{"formula": "2H-MoSe2 (space group P63/mmc) with As replacing 1.56% of the Se atoms (5.0×10²⁰ cm⁻³)", "case": "bulk layered crystal, periodic array of neutral dopants, at the undoped r2SCAN+rVV10 lattice, site symmetry 3m", "xc": "r²SCAN+rVV10", "remark": "not checked against measurements", "average As nearest-neighbor distance [Å]": 2.538, "distance of As from the ideal lattice position [Å]": 0.02, "mean undoped-host bond length at the substitution site [Å]": 2.530}
{"formula": "2H-WSe2 (space group P63/mmc) with As replacing 2.08% of the Se atoms (6.7×10²⁰ cm⁻³)", "case": "bulk layered crystal, periodic array of neutral dopants, at the undoped r2SCAN+rVV10 lattice, site symmetry 3m", "xc": "r²SCAN+rVV10", "remark": "not checked against measurements", "average As nearest-neighbor distance [Å]": 2.540, "distance of As from the ideal lattice position [Å]": 0.04, "mean undoped-host bond length at the substitution site [Å]": 2.533}
{"formula": "As-doped 3C-SiC (F-43m) with 3.12% of the C sites substituted (1.5×10²¹ cm⁻³)", "case": "periodic doping, neutral charge state, lattice vectors held at pristine r2SCAN values, -43m symmetry at the dopant", "xc": "r²SCAN", "remark": "not checked against measurements", "average As nearest-neighbor distance [Å]": 2.192, "distance of As from the ideal lattice position [Å]": 0.00, "mean undoped-host bond length at the substitution site [Å]": 1.887}
{"formula": "Ge:As (Fd-3m, [As] = 2.0×10²⁰ cm⁻³, 0.463% of Ge sites)", "case": "periodic doping, neutral charge state, lattice vectors held at pristine r2SCAN values, -43m symmetry at the dopant", "xc": "r²SCAN", "remark": "not checked against measurements", "average As nearest-neighbor distance [Å]": 2.506, "distance of As from the ideal lattice position [Å]": 0.00, "mean undoped-host bond length at the substitution site [Å]": 2.458}
{"formula": "Si:As (Fd-3m, [As] = 2.3×10²⁰ cm⁻³, 0.463% of Si sites)", "case": "periodic doping, neutral charge state, lattice vectors held at pristine r2SCAN values, -43m symmetry at the dopant", "xc": "r²SCAN", "remark": "not checked against measurements", "average As nearest-neighbor distance [Å]": 2.426, "distance of As from the ideal lattice position [Å]": 0.00, "mean undoped-host bond length at the substitution site [Å]": 2.357}
{"formula": "4H polytype of SiC (P6₃mc) with arsenic substituted for 2.08% of its silicon atoms (1.0×10²¹ dopants per cm³)", "case": "periodic array of neutral dopants, site beside 4 C (quasi-cubic), at the undoped r2SCAN lattice, site symmetry 3m", "xc": "r²SCAN", "remark": "not checked against measurements; another form is close in energy, and other methods may prefer it", "average As nearest-neighbor distance [Å]": 1.929, "smallest first-neighbour distance around arsenic [Å]": 1.929, "d_max(As–NN) [Å]": 1.931, "distance of As from the ideal lattice position [Å]": 0.01, "mean undoped-host bond length at the substitution site [Å]": 1.885, "direction-averaged linear strain of the lattice at zero stress [%]": 0.097}